{"formula": "ordered PbS0.5Se0.5", "sg": "R-3m, #166", "case": "(11-20) face, 10.8 Å thick film", "xc": "DFT (LDA)", "remark": "doubtful: it includes the strain energy of another functional's geometry", "surface energy [J m-2]": 0.7}
{"formula": "stishovite (SiO2)", "case": "(001) face, 6.7 Å thick film", "experimental value": "SiO2 (amorphous): mean surface energy 0.26 J/m² (siloxane (Si-O-Si) surface)", "xc": "r2SCAN+rVV10", "remark": "doubtful: it includes the strain energy of another functional's geometry", "surface energy [J m-2]": 3.3}
{"formula": "ordered W0.5Mo0.5", "sg": "Cmmm, #65", "case": "(100) face, 9.5 Å thick film", "xc": "SevenNet-0 (machine-learned potential)", "surface energy [J m-2]": 4.3}
{"formula": "LiBeIrCu", "sg": "F-43m, #216", "case": "(110) face, 9.8 Å thick film", "xc": "DFT-PBE", "remark": "doubtful: it includes the strain energy of another functional's geometry", "surface energy [J m-2]": 1.3}
{"formula": "Ga5NP3As", "sg": "Imm2, #44", "case": "(100) face, 5.6 Å thick film", "xc": "optB88-vdW", "remark": "doubtful: it includes the strain energy of another functional's geometry", "surface energy [J m-2]": 0.9}
{"formula": "chalcopyrite-type ZnSnSb2", "case": "(110) face, 8.9 Å thick film", "xc": "DFT-PBEsol", "surface energy [J m-2]": 0.5}
{"formula": "AlN", "sg": "F-43m", "case": "(110) surface, 6.2 Å film", "xc": "RPBE", "remark": "doubtful: it includes the strain energy of another functional's geometry", "surface energy [J m-2]": 2.3}
{"formula": "LiCuClBr", "sg": "P3m1, #156", "case": "(11-20) face, 5.8 Å thick film", "xc": "DFT-r2SCAN", "surface energy [J m-2]": 0.1}
{"formula": "CoFe", "sg": "Pm-3m, #221", "case": "(110) face, 9.9 Å thick film", "xc": "DFT (LDA)", "remark": "doubtful: it includes the strain energy of another functional's geometry", "surface energy [J m-2]": 3.1}
{"formula": "AuCuSn2", "sg": "Pnnm, #58", "case": "(001) face, 4.4 Å thick film", "xc": "MACE-MPA-0 (machine-learned potential)", "surface energy [J m-2]": 0.6}
{"formula": "YAl2N3", "sg": "Cmc21, #36", "case": "(110) face, 15.0 Å thick film", "xc": "DFT-PBEsol", "surface energy [J m-2]": 1.7}
{"formula": "Zr6CN5", "sg": "C2/m", "case": "(100) surface, 4.9 Å film", "xc": "DFT-PBE", "surface energy [J m-2]": 2.6}
{"formula": "ordered Sc0.5Ga0.5N", "sg": "R-3m, #166", "case": "(10-10) face, 3.6 Å thick film", "xc": "DFT-PBEsol", "surface energy [J m-2]": 1.8}
{"formula": "GaAl2AsSb2", "sg": "Imm2, #44", "case": "(010) face, 12.7 Å thick film", "xc": "PET-MAD-S 1.6 (machine-learned potential)", "surface energy [J m-2]": 0.7}
{"formula": "Pt2Mo-type VNi2", "sg": "Immm", "case": "(010) surface, 7.1 Å film", "xc": "DFT-PBE", "surface energy [J m-2]": 2.8}
{"formula": "PtAuSn8", "sg": "C222, #21", "case": "(010) face, 5.9 Å thick film", "xc": "PET-MAD-S 1.6 (machine-learned potential)", "surface energy [J m-2]": 0.3}
{"formula": "Mg2Zn", "sg": "C2/c, #15", "case": "(001) face, 7.5 Å thick film", "xc": "MACE-MPA-0 (machine-learned potential)", "surface energy [J m-2]": 0.5}
{"formula": "LuNbO4", "sg": "P21", "case": "(001) surface, 10.7 Å film", "xc": "MACE-MPA-0 (machine-learned potential)", "surface energy [J m-2]": 2.0}
{"formula": "TaMo2", "sg": "Fmmm, #69", "case": "(110) face, 6.6 Å thick film", "xc": "EAM (force field)", "surface energy [J m-2]": 2.5}
{"formula": "GeSiO4", "sg": "Cmmm", "case": "(010) surface, 12.3 Å film", "xc": "DFT-r2SCAN", "surface energy [J m-2]": 1.2}
{"formula": "PtNiSi2", "sg": "Pmc21, #26", "case": "(010) face, 11.5 Å thick film", "xc": "SevenNet-l3i5 (machine-learned potential)", "surface energy [J m-2]": 1.8}
{"formula": "Ge2SiC", "sg": "P3m1, #156", "case": "(11-20) face, 3.5 Å thick film", "xc": "DFT (LDA)", "remark": "doubtful: it includes the strain energy of another functional's geometry", "surface energy [J m-2]": 0.7}
{"formula": "TiNbSi4", "sg": "F222, #22", "case": "(110) face, 8.3 Å thick film", "xc": "PET-OMAD-S (machine-learned potential)", "surface energy [J m-2]": 2.5}
{"formula": "NaSnN", "sg": "P63mc, #186", "case": "(11-20) face, 5.0 Å thick film", "xc": "r2SCAN+D3(BJ)", "remark": "doubtful: it includes the strain energy of another functional's geometry", "surface energy [J m-2]": 1.1}